r²SCAN run on Ba₂AlSn₃ [Cm] finished: DOS(EF) (with SOC) = 0.44 per eV per atom
r²SCAN run on W₇Mn [R3̄m] finished: DOS(EF) (with SOC) = 0.48 per eV per atom, cohesive energy per atom with spin-orbit coupling (SOC) = 6.97 eV per atom
r²SCAN run on YZrAu [P2₁/m] finished: DOS(EF) (with SOC) = 0.85 per eV per atom
r2SCAN+rVV10 run on La₄AlSbN [Cmcm] finished: DOS(EF) (with SOC) = 0.69 per eV per atom
r²SCAN run on antiperovskite Mn3PtN [Pm-3m] finished: DOS(EF) (with SOC) = 0.35 per eV per atom, cohesive energy per atom with spin-orbit coupling (SOC) = 4.57 eV per atom
r2SCAN+rVV10 run on Y₆Sb₃As₂Se [C2/m] finished: DOS(EF) (with SOC) = 0.18 per eV per atom
r²SCAN run on Y₂NiPtAl₄ [Amm2] finished: DOS(EF) (with SOC) = 0.36 per eV per atom, cohesive energy per atom with spin-orbit coupling (SOC) = 4.90 eV per atom
r2SCAN+rVV10 run on CePu3Br8 [C2/m] finished: DOS(EF) (with SOC) = 0.35 per eV per atom
r²SCAN run on Ba₂PtCu [P2₁/m] finished: DOS(EF) (with SOC) = 0.57 per eV per atom
r²SCAN run on La3IrIn [Cmmm] finished: DOS(EF) (with SOC) = 0.60 per eV per atom
r2SCAN+rVV10 run on Rb₃PaU₂Se₆ [C2/m] finished: DOS(EF) (with SOC) = 0.43 per eV per atom
r²SCAN run on Sr₂Pd₆Sn [C2/m] finished: DOS(EF) (with SOC) = 0.27 per eV per atom
r²SCAN run on Ra₅AmO₆ [C2/m] finished: DOS(EF) (with SOC) = 0.59 per eV per atom
r²SCAN run on Pd₅TlSb [P4/mmm] finished: DOS(EF) (with SOC) = 0.17 per eV per atom
r²SCAN run on La₂Au₄Al₃Si [P4̄m2] finished: DOS(EF) (with SOC) = 0.48 per eV per atom
r2SCAN+rVV10 run on Na₂AuSb₂ [C2/m] finished: DOS(EF) (with SOC) = 0.30 per eV per atom
r²SCAN run on CuAu₆Zn₅ [Cmmm] finished: DOS(EF) (with SOC) = 0.24 per eV per atom
r²SCAN run on Mg₄Au₃ [R3̄m] finished: DOS(EF) (with SOC) = 0.25 per eV per atom
r²SCAN run on Pd2Pt6In [P42/mnm] finished: DOS(EF) (with SOC) = 0.99 per eV per atom
r²SCAN run on TaPdGa [I4mm] finished: DOS(EF) (with SOC) = 0.38 per eV per atom
r²SCAN run on NiIr8 [I4/mmm] finished: DOS(EF) (with SOC) = 1.09 per eV per atom, cohesive energy per atom with spin-orbit coupling (SOC) = 6.17 eV per atom
r²SCAN run on CeCdTl [P6₃/mmc] finished: DOS(EF) (with SOC) = 0.53 per eV per atom
r²SCAN run on Mg₈Pt₂Ge [C2/m] finished: DOS(EF) (with SOC) = 0.31 per eV per atom
r²SCAN run on Ba2IrAuZn6 [Fm-3m] finished: DOS(EF) (with SOC) = 0.32 per eV per atom